When an O vacancy in the interfacial region of orthorhombic HfO₂(100) on amorphous SiO₂ (4.5 Å inside o-HfO₂ from interface #1, site with 3 Hf neighbours) is calculated with r2SCAN meta-GGA (remark: one site in one model; shallow levels aren't counted; a nearby site is lower; a lower state of another sort isn't counted), the favoured charge state with the Fermi level at the valence band edge of orthorhombic HfO₂ is 2 e and the q_stable at EF = E_CBM of orthorhombic HfO₂ is -2 e.